DFT results

compound, space group, theory, "ωLO,max [1/cm]", observed
Ho2HgO4, C2/m, DFT (r2SCAN), 723, -
CdS, P63mc, r2SCAN and r2SCAN+rVV10, 301, CdS (phase not stated): zone-centre LO phonon = 37.9 meV (mode labelled Gamma15)
Tb3ONSe2, C2/m, DFT (r2SCAN), 672, -
orthorhombic perovskite bismuth indate, Pna2_1, DFT (r2SCAN), 595, -